KRuO3 in P21/c by N12-SX -> magnetic moment per atom 0.20 μB/atom
BaMgAg in P4/nmm by SevenNet-l3i5 (machine-learned potential) -> bulk elastic modulus 20 GPa
Co$_{2}$CdF$_{6}$ in P-31m, #162, (10-10) surface plane, 17.9 Å thick by HSEsol (remark: doubtful: it includes the strain energy of another functional's geometry) -> surface formation energy 0.81 J/m²
ZnInGa in C2/m by HSE03+SOC -> density of states N(E) averaged over approximately E$_{F}$ ± 0.2 eV 0.313 states/eV per atom